Crystal, Case, Theory, Remark, Result
bare Ta(110), "Cl atom (bonded to 4 Ta of the surface) of reacted TaCl5 (split into Cl3Ta (on Ta) and 2 × Cl (on Ta)), coverage 0.81 per nm²", r2SCAN ΔSCF on r2SCAN+rVV10 geometries, not checked against measurements; other products may be lower, "ΔE_B(Cl 2p3/2) + Φ(adsorbate-free surface), relative to the average over 5 Cl bonded to Ta in gaseous TaCl5 -1.20 eV; initial-state part of the Cl 2p3/2 shift (relative to Cl bonded to Ta in gaseous TaCl5, a mean over 5 such atoms, after adding the adsorbate-free surface's work function) 1.30 eV; final-state (screening) part of the Cl 2p3/2 shift (relative to Cl bonded to Ta in gaseous TaCl5, a mean over 5 such atoms, after adding the adsorbate-free surface's work function) -2.50 eV"
"bare Ge(100), with buckled dimers (p(2×2))", "Cl atom (bonded to Ge of the surface; one of 2 alike) of reacted GeCl4 (split into Cl2Ge (on Ge) and 2 × Cl (on Ge)), coverage 0.78 per nm²", HSE06 ΔSCF on r2SCAN+rVV10 geometries, not checked against measurements; other products may be lower, Cl 2p3/2 core-electron binding energy shift (ΔCEBE) relative to Cl bound to Ge in an isolated GeCl4 molecule -3.72 eV
alpha-quartz SiO2(0001) bearing 9.7 geminal silanol groups per square nanometer, "Cl atom (bonded to Ta; Cl-Ta 2.31 Å; one of 4 alike) of intact adsorbed TaCl5, surface coverage 0.70 nm⁻²", PBEsol ΔSCF on r2SCAN+rVV10 geometries, not checked against measurements, "core-level Cl 2p3/2 binding-energy shift relative to Cl bonded to Ta in gaseous TaCl5, a mean over 5 such atoms -1.24 eV"
"W(110), with half a layer of O in threefold hollows (2×1)", "Cl atom (bonded to 3 W of the surface) of reacted MoO2Cl2 (split into ClMoO2 (on W) and Cl (on W)), coverage 0.88 per nm²", RPBE ΔSCF on r2SCAN+rVV10 geometries, not checked against measurements; other products may be lower, ΔBE(Cl 2p3/2) vs. Cl bonded to Mo in MoO2Cl2(g) (adsorbate-free surface work function Φ added) -2.32 eV
adsorbate-free Ir(111), "Cl atom (bonded to Ir of the surface; one of 4 alike) of intact adsorbed SnCl4, surface coverage 0.98 nm⁻²", PBEsol ΔSCF on r2SCAN+rVV10 geometries, "not checked against measurements; partly dissociated, with a bond stretched by over 18%; at best metastable, as a reacted form is lower", ΔBE(Cl 2p3/2) vs. Cl bonded to Sn in SnCl4(g) (adsorbate-free surface work function Φ added) -2.99 eV
OH-terminated β-Ga2O3(010) with 5.8 terminal and 5.8 bridging hydroxyls per nm², "Cl atom (in Cl3Zr; bonded to Zr; accepting an H bond from O) of the adsorbed product of the step O-H* + ZrCl4 → O-ZrCl3* + HCl, surface coverage 0.73 nm⁻²", HSE06 ΔSCF on r2SCAN+rVV10 geometries, not checked against measurements; the product may have lower forms, Cl 2p3/2 core-electron binding energy shift (ΔCEBE) relative to Cl bound to Zr in an isolated ZrCl4 molecule -2.11 eV
clean bixbyite Y2O3(111) surface, "Cl atom (bonded to 3 Y of the surface) of reacted SiMe3Cl (split into C3H9Si (on O and Y) and Cl (on Y)), surface coverage 0.52 nm⁻²", HSE06 ΔSCF on r2SCAN+rVV10 geometries, not checked against measurements; other products may be lower, Cl 2p3/2 binding energy shift relative to Cl bonded to Si in gas-phase trimethylchlorosilane -2.11 eV
bare InAs(110), "Cl atom (bonded to In of the surface) of the adsorbed product of the step HfCl4 → HfCl3* + Cl*, coverage 0.64 per nm²", HSE06 ΔSCF on r2SCAN+rVV10 geometries, not checked against measurements; the product may have lower forms, Cl 2p3/2 core-electron binding energy shift (ΔCEBE) relative to Cl bound to Hf in an isolated HfCl4 molecule -3.80 eV
(111) surface of TiN with a full NH overlayer where the next nitrogen layer would lie, "Cl atom (in Cl3Zr; bonded to Zr; accepting an H bond from N; one of 3 alike) of the adsorbed product of the step N-H* + ZrCl4 → N-ZrCl3* + HCl, surface coverage 1.08 nm⁻²", r2SCAN ΔSCF on r2SCAN+rVV10 geometries, not checked against measurements; an idealized termination; the product may have lower forms, "ΔBE(Cl 2p3/2) vs. Cl bonded to Zr in ZrCl4(g) (adsorbate-free surface work function Φ added) -5.07 eV; Cl 2p3/2 BE shift, initial-state part (adsorbate-free surface WF added, reference: Cl bonded to Zr in gas-phase ZrCl4) -3.34 eV; Cl 2p3/2 BE shift due to final-state effects, referenced to Cl bound to Zr in ZrCl4 vapor (WF of the adsorbate-free surface added to the BE) -1.73 eV"
clean bixbyite In2O3(111) surface, "Cl atom (bonded to O of the surface) of reacted Cl2 (split into Cl (on O) and Cl (on In)), surface coverage 0.56 nm⁻²", r2SCAN ΔSCF on r2SCAN+rVV10 geometries, "not checked against measurements; other products may be lower; less sure, as electrons probably drifted into a level that the hole pulls down", Cl 2p3/2 core-level shift (CLS) from Cl bonded to Cl in the free Cl2 molecule -2.48 eV; final-state term of the Cl 2p3/2 CLS (ref. Cl bound to Cl in gas-phase Cl2) -2.02 eV
clean (-111) face of HfO2 in the monoclinic phase, "Cl atom (in Cl2Si; bonded to Si) of the adsorbed product of the step SiCl3* → SiCl2* + Cl* (earlier: Si2Cl6 dissociates at its bond to SiCl3; SiCl3 = trichlorosilyl), surface coverage 0.76 nm⁻²", PBEsol ΔSCF on r2SCAN+rVV10 geometries, not checked against measurements; the product may have lower forms, Cl 2p3/2 core-electron binding energy shift (ΔCEBE) relative to Cl bound to Si in an isolated Si2Cl6 molecule -1.13 eV
pristine MgO(100), "Cl atom (bonded to Si, and to Mg of the surface; Cl-Si 2.29 Å, Cl-surface Mg 2.49 Å; one of 2 alike) of intact adsorbed SiHCl3, surface coverage 0.71 nm⁻²", HSE06 ΔSCF on r2SCAN+rVV10 geometries, not checked against measurements; a bond of the surface opens, Cl 2p3/2 core-electron binding energy shift (ΔCEBE) relative to Cl bound to Si in an isolated SiHCl3 molecule -3.48 eV